Calculated properties

1. Al4Ta3NbO16 [C2]: r2SCAN density 6.843 g/cm³, mean distance to the nearest neighbour 1.885 Å, lattice constant a 9.179 Å, lattice constant b 10.93 Å, lattice constant c 6.656 Å, β of the conventional cell 133.4 °
2. rhombohedral Pd3In2Sn3 [R-3m, #166], at 10 GPa: optB88-vdW density of states within about 0.2 eV of the Fermi level 0.349 states/eV per atom
3. monoclinic GdNbO4 [C2/c, #15], +3% biaxial strain in the (001) plane: HSE06 largest spin moment on one atom 6.946 μB
4. trigonal SrCuTeO6 [P-31c, #163], +2.4% biaxial strain in the (0001) plane: MGGAC density of states within about 0.4 eV of the Fermi level 0.494 states/eV per atom
5. ScPt5Sb [P4/mmm], +2.4% uniaxial strain along [100]: HSE06 volume 17.3 Å³/atom
6. monoclinic BaSrTl4O4 [P2/m, #10]: rVV10 electron effective mass 0.27 m_e
7. triclinic TaWRh4Ni2 [P1, #1]: PET-OMat-S (machine-learned potential) volume 13.8 Å³/atom
8. C28H12F4N4O2S2 [P-1], at 1 GPa: r2SCAN+D3(BJ) (remark: doubtful: the cell isn't fully relaxed) hole mass (harmonic mean over directions) 1.272 m_e
9. CrNi3S4 [P-43m]: PBEsol formation energy -0.59 eV/atom
10. monoclinic Hg2Mg2S3Te [Cm, #8]: PBEsol formation energy -0.66 eV/atom
11. tetragonal Pd5Cu3 [P4/mmm, #123]: PBEsol elastic constant C33 212.6 GPa, elastic constant C44 101.0 GPa, Poisson's ratio (Hill average) 0.361, longitudinal speed of sound in a polycrystal 4.900 km/s, transverse speed of sound in a polycrystal 2.282 km/s, elastic Debye temperature 322.1 K
12. Li3PdGa3Sn2 [P-62m]: PBEsol density 6.059 g/cm³, mean distance to the nearest neighbour 2.657 Å, lattice constant a 7.512 Å, lattice constant c 3.218 Å, mean distance from the Li site to its first shell of neighbours 2.696 Å
13. tetragonal CsGeBr3 [P4/mmm, #123]: HSE06 calculated band gap 1.17 eV
14. monoclinic RbVOCl4 [C2, #5]: rev-vdW-DF2 (remark: doubtful) hole mass (harmonic mean over directions) 4.039 m_e
15. tetragonal NbCo3Ge2 [P4/mmm, #123]: MACE-MPA-0 (machine-learned potential) formation energy -0.16 eV/atom
16. tetragonal MnNi2In3 [P4/mmm, #123], at 6 GPa: r2SCAN volume 15.3 Å³/atom